Calculated properties

Calculations on a Pt substitutional on Cr in CrGa<sub>2</sub>AlO<sub>6</sub> in R3, #146 (on 1 of 4 sublattice sites) with HSE06 yield a calculated width of the largest electronic gap close to E<sub>F</sub> of 2.281 eV, a calculated energy separation between the highest filled and lowest empty states of 1.613 eV, a total spin moment per cell of 10 μ_B and a largest atomic spin magnetic moment of 2.876 μ_B.